Task: estimate the PET-OMAD-S+D3(BJ) (machine-learned potential) result for MoW3S8 (Imm2) (-1.2% uniaxial strain along [001]).
Answer: ΔE vs. the undeformed cell 1.800 meV atom⁻¹ and uniaxial stress (+ tensile, − compressive) -2.923 GPa